NiCuAl3 (space group P-3m1) by r2SCAN -> magnetic moment per atom 0.00 μ_B/atom
W₇Mo(310) slab (space group Im3̄m, no. 229) by r2SCAN -> E_surf 4.01 J m-2
Pr₁₂Ni₅Tl (space group Immm, no. 71), Nᵢ by r2SCAN (remark: 4f moments left out) -> total magnetic moment of the cell with one extra N atom relative to the pristine cell 0.00 μB
CsAl₂Hf₂F₁₅ (space group C2, no. 5) by r2SCAN -> E_f -3.87 eV per atom